r²SCAN run on TiTa₂W₈ [C2/m] finished: average Ti Bader charge = 1.25 e, average Ta Bader charge = 0.62 e, average W Bader charge = -0.31 e
r²SCAN run on Y2Ru2B2C [C2/m] finished: reflectivity (450 nm) = 43 %, reflectivity (550 nm) = 46 %, reflectivity (633 nm) = 47 %, reflectivity (650 nm) = 47 %